First-principles data

According to B3LYP-D4/C-PCM with 12 explicit outer waters, aqueous [AsO2(C3H2O4)(OH)]²⁻ (tetrahedral, singlet, ligand bound by 1 carboxyl O; ligand, in any protonation state: malonate) has an avg. d(As–O_carboxyl) of 1.834 Å, a mean As–oxo bond distance of 1.659 Å, a mean bond length ⟨As–OH⟩ of 1.736 Å, a count of donated hydrogen bonds to outer-sphere water of 0.00 and a hydrogen-bond number N$_{HB}$ (donor: outer waters, acceptor: solute) of 9.